Computed values

| crystal | symmetry | functional | remark | energy of mixing from CaSe and SrSe in the P63/mmc structure [meV/atom] |
|---|---|---|---|---|
| hexagonal SrCa5Se6 | P-62m | r2SCAN0 | doubtful: it includes the strain energy of another functional's geometry | 6.685 |